DFT results

GGA-PBEsol gives Ti2NbZn in I4/mmm a volume of 15.9 A^3/atom.

SOGGA11 predicts that the cobalt iridium platinum silicide Co3IrPt4Si4 in I-42m has a volume of 13.5 A^3/atom.

GGA-PBEsol predicts that TiCu7Au2 intermetallic in C2/m has a volume of 13.0 A^3/atom.

GGA-PBEsol predicts that the copper cadmium gallium telluride CuCd2GaTe4 in I-42m has a volume of 30.4 A^3/atom.

r2SCAN meta-GGA gives MnFe7 intermetallic in Cmmm (remark: doubtful) a volume of 12.2 A^3/atom.

rev-vdW-DF2 predicts that Rh3Ga2S2 in R-3m has a volume of 16.3 A^3/atom.

PET-MAD-S 1.6 (machine-learned potential) gives TlO4Br in Pnma a volume of 17.9 A^3/atom.

SCAN+rVV10 predicts that the cesium sodium cadmium oxide CsNaCdO2 in C2/c has a volume of 18.7 A^3/atom.